r2SCAN meta-GGA predicts that the C_i-N_i complex in 4H-silicon carbide (P63mc) (4H polytype, charge +1, Cs symmetry, local vibrational mode: the 4th highest of 5, mainly a stretch of Si-C) (remark: may lie within the host's longitudinal optical band) has a harmonic frequency ω of 976 cm^-1 and a harmonic LVM frequency (defect carbon as ¹³C instead of ¹²C) of 970 cm^-1.
rev-vdW-DF2 predicts that the conversion of adsorbed NH3 and adsorbed oxygen into adsorbed NH2 and adsorbed OH on Rh(111) (remark: this method missed its lab check; a lower minimum lies just before the saddle) has a ΔE‡ from the separately adsorbed reactants of 1.04 eV.
scalar-relativistic MP2 gives the zinc–tin neutral-atom pair in isolation (state: lowest found, energy reference: free atoms) (remark: not checked against measurements) an interatomic potential energy U(r) at r = 1.4 Å of 26.99 eV, an interatomic potential energy U(r) at r = 1.5 Å of 17.38 eV, an interatomic potential energy U(r) at r = 1.6 Å of 11.13 eV, an interatomic potential energy U(r) at r = 1.8 Å of 4.355 eV, an interatomic potential energy U(r) at r = 2 Å of 1.403 eV and an interatomic potential energy U(r) at r = 2.2 Å of 0.146 eV.
r2SCAN+rVV10//rev-vdW-DF2 gives the elementary step CH3O* → HCHO* + H* on β-Mo2N(001) (Mo/N termination) (remark: not checked against measurements) a ΔE_r (each adsorbed species calculated separately) of -0.34 eV.
HSE06 hybrid DFT predicts that interstitial H in loosely packed, low-density amorphous InGaZnO4 (4.75 g/cm³) (mean over 3 sites with 3 In around the hydroxyl's O) (remark: a learned potential made the glass; not checked against measurements) has a lowest single-hop barrier, charge +1, proton hopping to another O of 0.65 eV.
HISS + transition-state theory with a kT/h prefactor predicts that a Ge3≡Ge• dangling bond near the HfO2/Ge(001) interface (0.7 Å into the Ge from interface 2, the lower (001) face of Ge against HfO2, total charge 0, reaction: Ge• + H2 → Ge-H + H) (remark: one path at one site in one model; the released atom ends up bonded, not free; an end point may not be fully relaxed; may include a change elsewhere in the stack; more than one step, with one saddle converged; not checked against measurements) has a log10(k_rev/s⁻¹) with zero-point energy correction at 125 °C of 6.3 and a log10(k_rev/s⁻¹) with zero-point energy correction at 400 °C of 9.2.
ωB97M-V//ωB97X-D3(BJ) gives gaseous MoCl(CO) (name: carbonylchloromolybdenum) an energy change of the cation on relaxation from the neutral geometry of -0.42 eV.
RPBE//r2SCAN+rVV10 predicts that initially bare Ir(111), after adsorbing 3.9 S per nm² (0.76 nm² cell) (remark: r2SCAN+rVV10 missed its lab check on level shifts) has a Φ of 4.96 eV and a modification-induced work function change, ΔΦ of -0.40 eV.
transition-state theory on r2SCAN+rVV10 predicts that the reaction Ru(PhEt)(Et-chd) → Ru(PhEt)* + Et-chd (Ru(PhEt)(Et-chd) = (1-ethyl-1,4-cyclohexadiene)(ethylbenzene)ruthenium) at a full inhibitor layer of acetic acid (bound by AcOH + NH2* → C2H3O2* + NH3; 4.3 per nm²) on NH2/NH-terminated amorphous Si3N4 (4.3 NH2/nm², 4.3 NH/nm²) (1.16 nm² supercell, gas pressure 10 Pa) (remark: not checked against measurements; a spectator ligand has slipped on or left its metal; crowded by its periodic images; from a constrained structure, not a true saddle; its edge-sharing tetrahedra may be unusually reactive; one patch of a glass that a learned potential made; the products lie above the transition state; the separated products may be too high; the slab has a lower form; with estimated vibrations) has a log10(net TOF / s⁻¹) at 150 °C, without competing reactions of -22.0, a log10(net TOF / s⁻¹) at 250 °C, without competing reactions of -17.6 and a log10(net TOF / s⁻¹) at 350 °C, without competing reactions of -14.6.
ωB97M-V//ωB97X-D3(BJ) predicts that cleavage of free CCl2BrI⁺ into CClBrI and Cl with the charge retained on the Cl fragment (remark: not checked against measurements; the ion is at best metastable) has an E_diss at 0 K of 6.31 eV.
r2SCAN meta-GGA predicts that Si3Ge (space group P-4m2) with 12.5% of the Ge atoms replaced by Sb (1.5×10²¹ cm⁻³) (chemically ordered alloy, periodic neutral impurities, r2SCAN lattice of the undoped host, spin-orbit coupling neglected) (remark: not checked against measurements; the sampled k-points may miss some valleys) has a Fermi level relative to the conduction band minimum of the undoped host at the same electron concentration with a jellium background of 0.534 eV.
r2SCAN with half a core hole predicts that an O atom (neighbours Ga at 1.87 Å (which has 5 O), In at 2.09 Å (4 O), In at 2.19 Å (5 O); 1.52 Å from the defect) at an O vacancy (charge +2; the missing O was bonded to 2 In, 1 Ga and 1 Zn; nearest metals In at 2.1 Å, Zn at 2.4 Å, Ga at 2.4 Å, In at 2.7 Å and In at 3.5 Å) in amorphous In-Ga-Zn oxide (In:Ga:Zn = 2:1:1) (1 eV broadening, energy scale calibrated to ZnO's measured peak) (remark: such values missed their lab check; a learned potential made the glass; the structure isn't a minimum in HSE06) has an oxygen K-edge XAS onset (0.25 Mb cross-section threshold) of 531.61 eV, an intensity-weighted mean energy of the O K-edge absorption (528–548 eV) of 538.76 eV, a position of the 1st of 5 absorption peaks at the O K edge of 534.5 eV, an O K-edge absorption peak energy (2nd of 5 peaks) of 536.8 eV, an O K-edge XANES peak position (peak 3 of 5) of 539.1 eV and an energy position of peak 4 of 5 in the O K-edge X-ray absorption near-edge structure of 544.1 eV.
LAK on r2SCAN geometries predicts that In-site-doped InAs (F-43m) with 5.6×10²⁰ Sn atoms per cm³ (3.12% of that sublattice) (neutral dopants in a periodic supercell, lattice constants fixed at the undoped r2SCAN+rVV10 values, without SOC) (remark: the same calculation in HSE06 missed its lab check) has a calculated doping-induced band gap change between the host-like band edges of -0.062 eV.
transition-state theory on optB88-vdW//r2SCAN+rVV10 gives MoOCl4 adsorbed on a full inhibitor layer of bis(dimethylamino)dimethylsilane (bound by SiMe2(NMe2)2 → SiC4H12N* + C2H6N*; 1.1 per nm²), less one molecule per cell, on bare TiN(100) surface (1.78 nm² supercell, gas pressure 10 Pa) (remark: not checked against measurements; its electronic state is in doubt; with estimated vibrations) a log10(θ) at adsorption-desorption equilibrium for the intact molecule, 400 °C, reactions ignored of 0.0.
ωB97M-V with measured sublimation enthalpies and rev-vdW-DF2's formation energy of the solid gives the reaction CoCp(CO)2(g) + 2 AlH(CH3)2(g) → CoAl(s) + AlCp(g) + 1/2 C2H4(g) + 2 CO(g) + 3 CH4(g) (remark: this method missed its lab check) a ΔH_r at 298 K of -2.70 eV.
transition-state theory on HSE06-D3(BJ)//r2SCAN+rVV10 predicts that HfCl4 adsorbed on a full inhibitor layer of acetic acid (bound by AcOH + OH* → C2H3O2* + H2O; 4.1 per nm²) on Mo native oxide, modeled as a-MoO3 with 4.1 OH/nm² (1.46 nm² supercell, gas pressure 10 Pa) (remark: not checked against measurements; a structure isn't fully relaxed; one patch of a glass that a learned potential made; the reference layer relaxed to a lower form; with estimated vibrations) has a log10(θ) at adsorption-desorption equilibrium for the intact molecule, 250 °C, reactions ignored of -3.6.